- SiN₂ in Pa3̄, cubic: r2SCAN direction-averaged CLTE at 300 K (full QHA with r2SCAN) 3.2 ppm/°C, fraction of the positive contribution to thermal expansion canceled by modes with negative Grüneisen parameters at 300 K (r2SCAN) 0.00 %
- BiCo2GaO5 in Pca21: r2SCAN+U+rVV10 density ρ 6.82 g/cc, energy relative to the most stable decomposition products 55 meV per atom
- Fe2AlSi4 in Fmm2: r2SCAN largest local moment 0.79 Bohr magnetons, saturation magnetization 0.00 T, Fermi-level spin polarization magnitude 0.00 %, energy by which FM order is favored over the best competing order -7.3 meV per magnetic atom
- Sr₂N₂S in I4₁/amd, tetragonal: r2SCAN net magnetic moment μ 0.00 μB per atom